DFT results

Mg6Sr2BaN6 (space group No. 162) | r²SCAN+rVV10 | computed energy gap: 1.99 eV
Fe3GdBaB3F (space group No. 129) | r²SCAN | computed energy gap: 0.00 eV
Mo5N8 (space group No. 10) | r²SCAN | computed energy gap: 0.00 eV
Ga5Fe6 (space group No. 12) | r²SCAN | computed energy gap: 0.00 eV
Al31ZnAs31Po (space group No. 8) | r²SCANh | computed energy gap: 2.03 eV
RbSc3Hf2N6 (space group P-3m1) | r²SCAN | computed energy gap: 1.06 eV
Zn7Pd4La3 (space group No. 12) | r²SCAN | computed energy gap: 0.00 eV
gallium(III) oxide (Ga2O3) (space group No. 164) | HSE | computed energy gap: 2.49 eV [observed: Ga2O3 (β, C2/m): band gap 4.7 eV (approximate)]